Calculated properties

At the r2SCAN level, F at the coincidence interface of Mo(110) with Ti(0001) (one solute atom per 1.05 nm², matched at 15:14 surface cells, rotated by 0.4°, Ti strained by 1.4% and -0.6%) (remark: not checked against measurements; an idealized interface, with no sites tried inside the Ti; the partner has distorted; a lower, rearranged form isn't counted; the host has moments that may be an artifact) shows a free-surface segregation energy from a substitutional site in bulk Mo (negative if bound) (solute on the Mo fracture surface) of -5.28 eV.
According to scalar-relativistic r2SCAN, the vanadium–iodine neutral-atom pair in isolation (positive sign corresponds to δ+ on I, lowest electronic state obtained) has a dipole moment (1.3 Å apart) of 0.06 D, a dipole moment (1.4 Å apart) of -1.12 D, a dipole moment (1.5 Å apart) of -1.81 D, a dipole moment (1.6 Å apart) of -2.04 D, a dipole moment (1.8 Å apart) of -2.23 D and a dipole moment (2 Å apart) of -2.48 D.
According to ωB97M-V/SMD//B3LYP-D4, the first transition state in the aqueous cleavage of the Si-Sb bond of SiH2(OH)-SbH2 (a cluster model of antimony-doped silicon) by HF (3 further explicit waters, etchant at 1 mol/L, associative path; at this point: Si-F forms and 2 H transfers) has a Si-Sb Wiberg bond order (bond to the leaving group) of 0.93, an intrinsic atomic orbital charge on the central Si of 0.91 e, an intrinsic atomic orbital charge on the leaving Sb of 0.08 e and a Si-F Wiberg bond order (forming bond) of 0.32.
According to r2SCAN-D4//ωB97X-D3(BJ), the gas-phase dissociative ionization e⁻ + n-C4H10 → nBu + H⁺ + 2 e⁻ (parent molecule: butane) has a thermochemical threshold energy at 0 K of 17.66 eV.
At the RPBE ΔSCF on r2SCAN+rVV10 geometries level, a Xe atom (no bond to the surface) of reacted XeF2 (split into Xe (with no bond to the surface) and 2 × F (on Mo)) on Mo(110)-(2×1) with 0.5 ML of O in threefold hollow sites (0.89 nm⁻² coverage) (remark: not checked against measurements; other products may be lower) shows a core-level Xe 3d5/2 binding-energy shift (relative to Xe bonded to 2 F in gaseous XeF2, after adding the adsorbate-free surface's work function) of -4.60 eV.
At the rev-vdW-DF2 level, adsorbed CH3N on Al/Sc-terminated Al3Sc(111) shows a shortest bond from adsorbate C to surface Sc of 2.63 Å, a shortest bond from adsorbate H to surface Sc of 2.26 Å, a shortest bond from adsorbate N to surface Al of 1.91 Å, a shortest bond from adsorbate N to surface Sc of 2.13 Å, a longest C-H bond length within the adsorbate of 1.14 Å and a C-N bond length within the adsorbate of 1.46 Å.
According to B2GP-PLYP-D3(BJ)//ωB97X-D3(BJ), dissociative ionization of gas-phase CoF(OH) by electron impact to give Co(OH)⁺ + F + 2e⁻ (remark: not checked against measurements; an electronic state is unsure) has a thermochemical threshold energy at 0 K of 13.34 eV.
According to optB88-vdW//rev-vdW-DF2, the reaction Ir(CH2CHCH2)2* + O* → Ir(CH2CHCH2)(CH2CCH2)* + OH* on Ir(211) (remark: the same calculation in rev-vdW-DF2 missed its lab check) has an activation barrier from the separately adsorbed reactants of 1.72 eV.
According to PBEsol on r2SCAN geometries, the growth-type intrinsic stacking fault (I1) on (0001) in hexagonal carborundum (space group P6_3mc) (remark: not checked against measurements) has a fault energy of -24.6 mJ/m².
According to r2SCAN on r2SCAN+rVV10 geometries, an S atom (in C6H5S; bonded to C, and to 3 W of the surface) of reacted PhSH (split into C6H5S (on W) and H (on W)) on pristine W(110) (0.88 nm⁻² coverage) (remark: other products may be lower) has a Bader charge of S (ground state) of -0.49 e, a Bader charge of S (with the core hole, counting its charge) of -0.44 e and an adsorbate's gain of Bader electrons with the core hole (which overstates the charge transfer) of 0.83.
At the PBE0-D3(BJ)//ωB97X-D3(BJ) level, the gas-phase dissociation MoCl4(NCMe)2 → MoCl3(NCMe)2 + Cl (NCMe: acetonitrile) (remark: not checked against measurements) shows a bond dissociation energy at 0 K of 2.89 eV.
According to rev-vdW-DF2//r2SCAN+rVV10, HfCl4 adsorbed on a full inhibitor layer of pyrrole (bound by pyrrole + OH* → C4H4N* + H2O; 3.3 per nm²) on amorphous HfO2 with 6.7 OH per nm² (1.19 nm² cell) (remark: not checked against measurements; one patch of a glass that a learned potential made) has a molecular adsorption energy (negative if bound) of -0.80 eV.